We ran optB88-vdW on TaGa3 (#139) and found that its DOS within ~0.2 eV of E_F is 0.229 states/eV per atom.
When W2IrPt (#25) is calculated with LDA, the DOS within ~0.2 eV of E_F is 0.479 states/eV per atom and the avg. Fermi velocity v_F is 5.537 10⁵ m/s.
We ran revPBE on LaZn (#221) (-0.5% isotropic strain within the (110) plane) and found that its DOS within ~0.2 eV of E_F is 1.039 states/eV per atom, its avg. Fermi velocity v_F is 4.032 10⁵ m/s, its E(ε) − E(0) is 0.213 meV per atom and its average in-plane normal stress (+ tensile, − compressive) is -0.380 GPa.
We ran GGA-PBE on TaMoCN (P3m1) and found that its DOS within ~0.2 eV of E_F is 0.263 states/eV per atom and its avg. Fermi velocity v_F is 3.696 10⁵ m/s.
When AgCuAl3 (#156) is calculated with LDA, the DOS within ~0.2 eV of E_F is 0.275 states/eV per atom.
When RhAl3 (#187) is calculated with r²SCAN, the DOS within ~0.2 eV of E_F is 0.435 states/eV per atom.
We ran PBE+SOC on TiRu (#221) (with the lattice vectors of VRu) and found that its DOS within ~0.2 eV of E_F is 0.253 states/eV per atom and its avg. Fermi velocity v_F is 7.626 10⁵ m/s.
When B2 AuZn (#221) (at 20 gigapascals) is calculated with GGA-PBE, the DOS within ~0.2 eV of E_F is 0.219 states/eV per atom and the avg. Fermi velocity v_F is 15.21 10⁵ m/s.